We ran r2SCAN on Y2Zn2Ga [Cmmm] and found that its unscreened Drude plasma frequency ħω_p is 4.52 eV, its unscreened plasma energy (minimum over polarisation directions) is 3.63 eV, its ħω of the lowest plasmon is 13.39 eV, its plasmonic quality factor −ε1/ε2 at 633 nm is 0.03, its αs (opaque sample) is 43 % and its VLT (10 nm film) is 32 %. When GdNi5 [P6/mmm] is calculated with r2SCAN, the unscreened Drude plasma frequency ħω_p is 4.37 eV, the unscreened plasma energy (minimum over polarisation directions) is 4.15 eV, the ħω of the lowest plasmon is 8.12 eV, the plasmonic quality factor −ε1/ε2 at 633 nm is 0.25, the αs (opaque sample) is 36 % and the VLT (10 nm film) is 21 %. We ran r2SCAN on Y2Pd5Au [I4/mmm] and found that its unscreened Drude plasma frequency ħω_p is 4.18 eV, its ħω of the lowest plasmon is 8.96 eV, its αs (opaque sample) is 48 %, its VLT (10 nm film) is 16 %, its spectral width of the indefinite-permittivity range is 0.00 eV and its mean imaginary dielectric constant ε₂ due to interband transitions at wavelengths of 800 to 2500 nm is 6.4. When TaRu3 [P-6m2] is calculated with r2SCAN, the unscreened Drude plasma frequency ħω_p is 6.19 eV, the unscreened plasma energy (minimum over polarisation directions) is 4.20 eV, the ħω of the lowest plasmon is 11.13 eV, the plasmonic quality factor −ε1/ε2 at 633 nm is 0.04, the αs (opaque sample) is 29 % and the VLT (10 nm film) is 6 %.